First-principles data

wurtzite AlN containing 25 at.% scandium relative to total cations, (0001) thin film under -1% biaxial strain, one quasirandom Al₃₆Sc₁₂N₄₈ supercell, monodomain state by LDA (remark: not checked against measurements) → C11 337 GPa, C12 164 GPa, C13 138 GPa, C33 258 GPa, C44 96 GPa
a-In–Ga–Zn–O with cation ratio In:Ga:Zn = 2:1:2, O atom (bonded to 1 In, 1 Ga and 2 Zn; 3.05 Å from the defect) at an O vacancy (charge 0; the missing O was bonded to 1 In, 1 Ga and 1 Zn; nearest metals Ga at 1.6 Å, Zn at 1.6 Å, In at 2.0 Å, In at 3.5 Å and Ga at 3.6 Å) by LAK on r2SCAN geometries (remark: such values missed their lab check; a learned potential made the glass) → C_Q (e²qQ/h) of ¹⁷O 2.62 MHz
unstrained Si₀.₇₅Ge₀.₂₅(001) with an overlayer of SiO₂, Ge atom (bonded to 1 H at 1.52 Å and 3 Si at 2.41 to 2.42 Å; 0.6 Å into the Si0.75Ge0.25 from the interface) in a stack by HSE06 ΔSCF (remark: atoms' shifts narrowly missed their lab check; one small model of the interface; the alloy is an ordered stand-in) → Ge 2p BE shift (reference: mean peak position inside the Si₀.₇₅Ge₀.₂₅) 0.20 eV
reaction Al(C2H5)(acac)* → Al(acac)* + C2H5* on Al-terminated RuAl(100), acac: acetylacetonate by r2SCAN+rVV10//rev-vdW-DF2 (remark: the same calculation in rev-vdW-DF2 missed its lab check) → activation energy from the adsorbed reactant 1.84 eV
CH₂F₂(ads) on Rh(111) by optB88-vdW//rev-vdW-DF2 (remark: the same calculation in rev-vdW-DF2 missed its lab check) → adsorption energy ΔE_ads (exothermic negative) -0.29 eV, formation energy relative to HF(g), CH₄(g) and H₂(g) 1.36 eV
diamond (carbon), substitutional La (La_C) by r2SCAN with HSE06 band edges (remark: a charge may not be stable; this method missed its lab check) → highest stable charge state 2 e
m-hafnium(IV) oxide, interstitial W (Wᵢ), charge +3, spin 1/2, about C1 symmetry, nucleus: Hf with 7 O at 2.07 to 2.21 Å, 2.85 Å from the atom with the most spin by HSE06 (remark: hardly checked against measurements for such a metal; the isotropic part lacks core polarization) → ¹⁷⁷Hf A-tensor eigenvalue of smallest magnitude -3.92 MHz, ¹⁷⁷Hf A-tensor eigenvalue of intermediate magnitude -7.07 MHz, principal component of A(¹⁷⁷Hf) with the largest absolute value 7.14 MHz
CH₂C* → CHC* + H* on W(110) by optB88-vdW//rev-vdW-DF2 (remark: the same calculation in rev-vdW-DF2 missed its lab check) → activation energy from the adsorbed reactant 0.23 eV
neutral aqueous hydrolysis of Si(OH)₃–SnH₃ (a cluster mimicking SiGeSn) at the Si–Sn bond, pure water, 3 explicit water molecules added, via the associative pathway by PBE0-D3(BJ)/SMD//B3LYP-D4 (remark: this method missed its lab check) → Gibbs free energy barrier at 25 °C (largest rise from the reactants or any preceding minimum) 59.9 kJ mol⁻¹, lg(k/s⁻¹) per bond from Eyring theory in pure H2O at 25 °C 2.3
clean Mo(110) surface, inhibitor layer of thiophene (bound by thiophene → C4H4S*), lateral cell area 1.54 nm², 0.7 molecules per square nanometre by r2SCAN+rVV10 → fractional surface coverage by the molecules' van der Waals spheres 0.21, largest gap diameter 9.1 Å, mean molecular height above the surface, measured to the topmost atom 2.9 Å
NbAl₃ (niobium trialuminide) in I4/mmm, #139, F at a vacancy trap on the Nb sublattice, F neighboring 2 Al, incl. Nb vacancy formation, μ_F from HF with H₂ as product, μ_Nb from pure Nb by PBEsol on rescaled r2SCAN geometries (remark: not checked against measurements) → E_sol (no ZPE) 2.36 eV, energy of solution corrected for zero-point vibrations using r2SCAN frequencies 2.29 eV
KAu₄In₂ in I4/mcm, #140, r2SCAN-optimized geometry by PBEsol → ballistic conductance per unit area across the (001) plane 0.573 ×10¹⁵ S/m², ballistic conductance per unit area across the (100) plane 0.298 ×10¹⁵ S/m², ballistic conductance per unit area across the (110) plane 0.288 ×10¹⁵ S/m², ballistic conductance per unit area across the (101) plane 0.476 ×10¹⁵ S/m², ballistic conductance per unit area across the (111) plane 0.430 ×10¹⁵ S/m²
wurtzite ZnO containing 66.7 at.% magnesium relative to total cations, (0001) film, -2% biaxial strain, one Mg₃₂Zn₁₆O₄₈ SQS by PBEsol (remark: not checked against measurements) → thickness coupling coefficient kt² 10.5 %
the reaction tmm* → CH2C(CH)CH2* + H* on Ru(10-15), tmm: trimethylenemethane by RPBE//rev-vdW-DF2 (remark: not checked against measurements) → reaction energy E_rxn, non-interacting separate adsorbates -0.06 eV
Ga₂O₃ with an amorphous structure, Ga atom (bonded to 4 O; 3.55 Å from the defect) at interstitial H (charge -1; as a hydroxyl; nearest metals Ga at 2.5 Å, Ga at 2.5 Å, Ga at 2.6 Å, Ga at 2.7 Å and Ga at 2.7 Å) by LAK on r2SCAN geometries (remark: such values missed their lab check; a learned potential made the glass; metals trap two of the electrons, and in HSE06 such forms are almost never as stable as charge +1; includes a lasting rearrangement of the glass) → ⁷¹Ga NMR quadrupolar coupling parameter C_Q 11.6 MHz
SiI₂N(CH₃)₂* dissociation to SiIN(CH₃)₂* + I* over the hexagonal MoSi₂(10-11) surface with Si termination by harmonic transition-state theory on optB88-vdW//rev-vdW-DF2 (remark: the same calculation in rev-vdW-DF2 missed its lab check on barriers; the surface itself rearranges) → log10 k_b (s⁻¹ per site, unit coverages) at 300 °C 5.2
ZrO2 in Pca21, interstitial Li by r2SCAN with HSE06 band edges (remark: the carriers may be the host's own; a lower state may be missing; a further charge may be stable) → highest stable charge state 1 e, minimum stable charge q_min 0.00 e
gaseous TaCl3I⁻, triplet, anion of: trichloroiodotantalum by PBE0-D3(BJ)//ωB97X-D3(BJ) (remark: the singlet is spin-contaminated, so the true gap is probably about twice this) → S–T gap E_singlet − E_triplet (without ZPVE) 0.28 eV
α-quartz silicon(IV) oxide in P3₂21, #154, O interstitial paired with an O interstitial (Oᵢ–Oᵢ), charge state +1, total spin 1/2, approximate point group C2 by PBEsol on HSE06 geometries → total oxygen spin population 0.99 electrons, total silicon spin population 0.01 electrons
perovskite-phase CaZrO₃, P-1 phase, (110) film, biaxial strain of 0% by PBEsol (remark: not checked against measurements) → min. optical phonon freq. at Γ (20 atoms/cell, no NAC) 77 1/cm, ω_max(Γ) (optical modes, 20-atom cell, no LO-TO splitting) 762 1/cm
amorphous AlOF model, reaction Al* + 3 F* + PMe3(g) → Al vacancy + AlF3(PMe3)(g) at a top Al atom (originally bonded to 4 F and 2 O), after surface restructuring, in a cell of 1.39 nm² by r2SCAN+rVV10 (remark: not checked against measurements; one site of one small amorphous model) → ΔE_rxn per atom removed (overall reaction) 3.91 eV
a-In–Ga–Zn–O with cation ratio In:Ga:Zn = 2:1:1, O atom (neighbours Ga at 1.85 Å (which has 4 O), Ga at 1.97 Å (5 O), In at 2.13 Å (6 O); 2.36 Å from the defect) at an O vacancy holding one H (charge +1; as H on metal; the missing O was bonded to 2 Ga and 1 Zn; nearest metals Ga at 1.9 Å, Zn at 1.9 Å, Ga at 2.4 Å, Ga at 2.4 Å and Ga at 3.4 Å) by r2SCAN ΔSCF (remark: not checked against measurements; a learned potential made the glass; without the cell's charged background, about 0.2 eV higher per unit of positive charge) → E_B(O 1s) − ⟨E_B(O 1s, defect-free film)⟩ 0.31 eV
gas-phase reaction ZrCp2(NEt2)2 → ZrCp2(NEt2) + NEt2 by ωB97M-V//PBE0-D3(BJ) (remark: not checked against measurements) → bond dissociation enthalpy (BDE) at 298 K 277.6 kJ mol⁻¹, ΔG (298 K, 1 bar) 213 kJ mol⁻¹, ΔG (500 K, 1 bar) 169 kJ mol⁻¹, ΔG (700 K, 1 bar) 125 kJ mol⁻¹
free pair of neutral silver and indium atoms, lowest electronic state found, unrestricted calculation by scalar-relativistic Hartree-Fock (remark: unlike r2SCAN's) → net number of unpaired electrons at 0.45 Å 2, net number of unpaired electrons at 0.6 Å 2, net number of unpaired electrons at 1.6 Å 2, net number of unpaired electrons at 1.8 Å 2, net number of unpaired electrons at 2 Å 2